Crystal; Case; Functional; Remark; Lower limit of the base-10 logarithm of the rate of uptake on TiN(100) relative to that on SiO2 at 150 °C; Lower limit of the base-10 logarithm of the rate of uptake on TiN(100) relative to that on SiO2 at 250 °C; Lower limit of the base-10 logarithm of the rate of uptake on TiN(100) relative to that on SiO2 at 350 °C; Upper limit of log10 of the uptake rate on TiN(100) over that on SiO2 at 150 °C; Upper limit of log10 of the uptake rate on TiN(100) over that on SiO2 at 250 °C; Upper limit of log10 of the uptake rate on TiN(100) over that on SiO2 at 350 °C
bare TiN(100) versus amorphous SiO2 with 4.1 OH per nm²; "initial uptake of tricarbonyl(cycloheptatriene)molybdenum after the inhibitor butanethiol (100 Pa; a full layer wherever it stays), precursor at 10 Pa"; transition-state theory on rev-vdW-DF2//r2SCAN+rVV10 (no better than guessing on published processes); "this method missed its lab check on sticking probabilities; first steps on ideal surfaces, not a film's selectivity; one patch of a glass that a learned potential made; the limits are for a further step that takes 1 s or no time; the slab has a lower form; this approach missed its lab check on selectivity; uptake on SiO2 may be too low; uptake on TiN(100) may be too low"; -64.3; -52.4; -44.2; -62.6; -48.5; -39.0